DFT results

With DFT (r2SCAN), we obtain for TaZr2CN2 in I4mm a formation energy of -1.4 eV per atom. With DFT-PBEsol, we obtain for In5AlAs2Sb4 in P3m1 a formation energy of -0.1 eV per atom. Calculations on BaSiCl6 in Fm-3m with DFT-PBEsol yield a formation energy of -1.6 eV per atom. Calculations on BaIn2S2Se2 in Cccm with DFT (r2SCAN) yield a formation energy of -1.3 eV per atom. Calculations on FeAg2Cu in P4/mmm with r2SCAN+rVV10 yield a formation energy of 0.3 eV per atom. Calculations on CaZn<sub>5</sub>Te<sub>6</sub> in P3m1 with MACE-MPA-0 (machine-learned potential) yield a formation energy of -0.6 eV per atom. Calculations on Y<sub>3</sub>GaAlN<sub>5</sub> in R3m with DFT-PBEsol yield a formation energy of -1.1 eV per atom. Calculations on Sn3Si2 in R-3m with DFT (r2SCAN) yield a formation energy of 0.1 eV per atom. With OFR2, we obtain for Al<sub>2</sub>SnGeSe<sub>3</sub>S in Cm a formation energy of -0.6 eV per atom. Experiment gives BaMoO4 (I41/a) a formation enthalpy of -373.8 kcal/mol (298 K). With DFT (r2SCAN), we obtain for barium molybdate in P2<sub>1</sub>/m a formation energy of -2.7 eV per atom. Calculations on HfMnCuRh in F-43m with DFT (r2SCAN) yield a formation energy of -0.4 eV per atom. With DFT (r2SCAN), we obtain for YAg2In4 in P4/mmm a formation energy of -0.3 eV per atom. With PET-OMAD-S (machine-learned potential), we obtain for Ba<sub>5</sub>Sb<sub>4</sub> in Cmce a formation energy of -1.1 eV per atom. With DFT (r2SCAN), we obtain for TiPt<sub>2</sub>Ge<sub>3</sub> in Pm a formation energy of -0.4 eV per atom. With DFT (r2SCAN), we obtain for Sr<sub>4</sub>As<sub>2</sub>BrI in R-3m a formation energy of -1.8 eV per atom. With vdW-DF-cx, we obtain for CdCu<sub>2</sub>SnTe<sub>3</sub>Se in Cm a formation energy of -0.1 eV per atom.